Compound & System & Method & Remark & Areal number density of film O to electrode Mo contacts [per nm²] & Shortest distance from a film oxygen atom to an electrode molybdenum atom [angstrom] & Mean contact distance d(O_film–Mo_electrode) [angstrom] & Areal number density of film Zn to electrode Mo contacts [per nm²] & Shortest distance from a film zinc atom to an electrode molybdenum atom [angstrom] & Mean contact distance d(Zn_film–Mo_electrode) [angstrom] \\
\hline
(0001)-oriented wurtzite Zn0.67Mg0.33O between shorted (110)-oriented molybdenum electrodes & 8 cation planes thick, ordered alloy with zigzag chains of the rarer cation, bcc Mo strained to fit the film, single domain, at the interface that the polarization points away from & r2SCAN+rVV10 & not checked against measurements; the electrode is strained by up to 5.3%; an interface reacted & 23.3 & 2.07 & 2.21 & 18.4 & 2.68 & 3.01 \\
(0001)-oriented wurtzite ZnO between shorted (110)-oriented molybdenum electrodes & 8 cation planes thick, bcc Mo strained to fit the film, single domain, at the interface that the polarization points away from & r2SCAN+rVV10 & not checked against measurements; an interface reacted & 24.4 & 2.03 & 2.18 & 24.4 & 2.66 & 2.89 \\